With DFT (PBEsol), we obtain for grain boundary diffusion of C along the Σ5 (310)[001] symmetric tilt grain boundary in fcc Ag (remark: the same calculation in r2SCAN missed its lab check) an E_seg relative to the most stable bulk Ag site (negative = bound) of -0.61 eV.